Simulation summary

compound; symmetry; functional; intrinsic a-axis conductivity normalised by the relaxation time τ at 300 K [×10¹⁸ per Ω m s]; intrinsic a-axis conductivity normalised by the relaxation time τ at 600 K [×10¹⁸ per Ω m s]; intrinsic a-axis conductivity normalised by the relaxation time τ at 900 K [×10¹⁸ per Ω m s]; undoped electrical conductivity over relaxation time along the c axis at 300 K [×10¹⁸ per Ω m s]; undoped electrical conductivity over relaxation time along the c axis at 600 K [×10¹⁸ per Ω m s]; undoped electrical conductivity over relaxation time along the c axis at 900 K [×10¹⁸ per Ω m s]
SnAg4P10; #160; HSE06+SOC; 0.67; 1.8; 3.2; 0.49; 1.3; 2.4